| formula | space group | system | theory | remark | result |
|---|---|---|---|---|---|
| hexagonal CaCuP | P63/mmc | biaxially strained by -0.5% in the (0001) plane | DFT-PBEsol | doubtful: the cell may not be fully relaxed | volume 17.7 A^3/atom |
| monoclinic CoPdGe2 | P21 | - | revPBE | - | near-Fermi-level density of states (DOS, window half-width ≈ 0.2 eV) 0.505 states/eV per atom |
| trigonal TiMo3CN3 | P3m1 | - | DFT-PBE | - | volume 10.2 A^3/atom |
| CuGaO2 | P4mm | - | MS2 | - | near-Fermi-level density of states (DOS, window half-width ≈ 0.2 eV) 0.333 states/eV per atom; Fermi velocity averaged over the Fermi surface 5.574 10⁵ m/s |